| crystal | symmetry | case | functional | remark | result |
|---|---|---|---|---|---|
| Sn1 V2 | I4/mmm | +4.5% (001) biaxial strain | mBEEF | - | density of states within about 0.2 eV of the Fermi level 0.501 states/eV per atom; mean Fermi velocity 3.100 10⁵ m/s; energy relative to the unstrained cell 38.85 meV/atom; mean in-plane stress, positive in tension 8.344 GPa |
| N1 Nb2 | I4₁/amd | - | rSCAN | - | density of states within about 0.2 eV of the Fermi level 0.456 states/eV per atom |
| Al3 Pt1 Ti2 | R3̄m | - | r2SCAN meta-GGA | - | density of states within about 0.2 eV of the Fermi level 0.856 states/eV per atom |
| Cu1 La2 Ni1 | P2₁/m | - | vdW-DF2 | - | density of states within about 0.2 eV of the Fermi level 0.978 states/eV per atom |
| Ni2 Rh1 W1 | P4/mmm | - | r2SCAN+rVV10 | - | density of states within about 0.2 eV of the Fermi level 1.271 states/eV per atom; mean Fermi velocity 2.235 10⁵ m/s |
| La4 P1 Sn1 Te2 | P2/m | - | AM05+U | - | density of states within about 0.2 eV of the Fermi level 0.380 states/eV per atom |
| Cu1 P1 Pd1 Te2 | Cmc2₁ | - | mBEEF | - | density of states within about 0.2 eV of the Fermi level 0.315 states/eV per atom |
| Ru7PtNi2 | P3m1 | - | DFT-LDA | - | density of states within about 0.2 eV of the Fermi level 1.079 states/eV per atom |
| Co5 Ni4 Rh1 | P3m1 | - | r2SCAN meta-GGA | - | density of states within about 0.2 eV of the Fermi level 0.801 states/eV per atom; spin polarisation near the Fermi level -63.79 %; largest spin moment on one atom 1.983 μB |
| γ-Nb₄N₃ | - | uniaxial strain ∥ [110]: +1.5%, transverse dimensions constant | optPBE-vdW | - | density of states within about 0.2 eV of the Fermi level 0.413 states/eV per atom |
| Al6 Mo1 Nb1 | P4/mmm | [001] axis strained uniaxially by -4.5% | WC | - | density of states within about 0.2 eV of the Fermi level 0.489 states/eV per atom |
| Ag1 Au2 Pb1 | Cmc2₁ | -2.25% biaxial strain in (100), no Poisson relaxation | DFT (PBEsol) | doubtful | density of states within about 0.2 eV of the Fermi level 0.355 states/eV per atom |
| delta-Al₃Ni₂ | - | [11̄00], [0001] shear strain component = +0.75% | AM05 | - | density of states within about 0.2 eV of the Fermi level 0.259 states/eV per atom; energy relative to the unstrained cell 0.214 meV/atom; shear stress 0.690 GPa |
| Bi1 Cu1 S1 | P1 | - | optB88-vdW | - | density of states within about 0.2 eV of the Fermi level 0.174 states/eV per atom |
| ordered PtSi₀.₂₅Ge₀.₇₅ | Pm | +2% (100) biaxial strain | DFT (PBEsol) | - | density of states within about 0.2 eV of the Fermi level 0.280 states/eV per atom; energy relative to the unstrained cell 8.132 meV/atom; mean in-plane stress, positive in tension 3.986 GPa |
| β1-Cu₃Al | - | uniaxial strain ∥ [111]: +1%, transverse dimensions constant | DFT (PBEsol) | - | density of states within about 0.2 eV of the Fermi level 0.268 states/eV per atom; mean Fermi velocity 11.75 10⁵ m/s; energy relative to the unstrained cell 1.024 meV/atom; uniaxial stress, positive in tension 2.899 GPa |